* low-density amorphous structure of InGaZnO4 at 5.24 grams per cubic centimetre, In atom (neighbours O at 2.07, 2.14, 2.16, 2.20, 2.28 and 2.60 Å; nearest metal Ga at 2.88 Å; 3.92 Å from the defect) at an O vacancy (charge +2; the missing O was bonded to 1 In, 1 Ga and 1 Zn; nearest metals Zn at 2.2 Å, Ga at 3.0 Å, Zn at 3.4 Å, In at 3.4 Å and Zn at 3.4 Å): r2SCAN (remark: such values missed their lab check, which had only other elements; a learned potential made the glass; the structure isn't a minimum in HSE06; includes a lasting rearrangement of the glass; the sign means little, as η is near 1) QCC C_Q for In-115 -299 MHz, asymmetry parameter η of the electric field gradient tensor 0.95